Computed values

* (110)-oriented orthorhombic Ti2CuAl surface (No. 47), 6.9 Å film: r²SCAN mean NN distance 2.658 angstrom, slab thickness d between the centres of the outermost atoms 4.939 angstrom, minimum nearest-neighbour distance 2.644 angstrom
* (100)-oriented tetragonal NbNiAl2 surface (No. 119), 9.4 Å film: PBEsol mean NN distance 2.548 angstrom, slab thickness d between the centres of the outermost atoms 7.734 angstrom, minimum nearest-neighbour distance 2.437 angstrom
* (110)-oriented tetragonal GaAlP2 surface (No. 122), 9.6 Å film: PBEsol mean NN distance 2.339 angstrom, slab thickness d between the centres of the outermost atoms 8.120 angstrom, minimum nearest-neighbour distance 2.314 angstrom
* β-tin Si (I41/amd), (001) surface, 4.6 Å film: PBEsol mean NN distance 2.409 angstrom, slab thickness d between the centres of the outermost atoms 2.888 angstrom, minimum nearest-neighbour distance 2.381 angstrom
* CaMgTe2 (P3m1), (11-20) surface, 4.7 Å film: PBEsol mean NN distance 2.947 angstrom, slab thickness d between the centres of the outermost atoms 1.932 angstrom, minimum nearest-neighbour distance 2.896 angstrom
* (100)-oriented tetragonal Co2NiSi6 surface (No. 139), 5.7 Å film: PBE mean NN distance 2.305 angstrom, slab thickness d between the centres of the outermost atoms 3.813 angstrom, minimum nearest-neighbour distance 2.286 angstrom
* (11-20)-oriented delta-WN surface (No. 187), 8.5 Å film: r²SCAN mean NN distance 2.132 angstrom, slab thickness d between the centres of the outermost atoms 7.024 angstrom, minimum nearest-neighbour distance 2.088 angstrom
* (11-20)-oriented rhombohedral SnGe4STe4 surface (No. 160), 6.3 Å film: PBE mean NN distance 2.654 angstrom, slab thickness d between the centres of the outermost atoms 4.230 angstrom, minimum nearest-neighbour distance 2.453 angstrom
* (010)-oriented monoclinic Zr2SiGe surface (No. 11), 7.7 Å film: PBE mean NN distance 2.604 angstrom, slab thickness d between the centres of the outermost atoms 6.095 angstrom, minimum nearest-neighbour distance 2.423 angstrom
* monoclinic W2MoS5Se (No. 8), isolated sheet, 2 layers: r2SCAN+D3(BJ) mean NN distance 2.414 angstrom, distance between the outermost atomic planes 9.584 angstrom, average spacing between neighboring layers 6.295 angstrom
* (001)-oriented orthorhombic GdScO3 surface, 10.9 Å film: PBEsol mean NN distance 2.092 angstrom, slab thickness d between the centres of the outermost atoms 9.736 angstrom, minimum nearest-neighbour distance 1.987 angstrom
* (110)-oriented zinc blende AlAs surface (No. 216), 8.1 Å film: PBE mean NN distance 2.458 angstrom, slab thickness d between the centres of the outermost atoms 6.570 angstrom, minimum nearest-neighbour distance 2.448 angstrom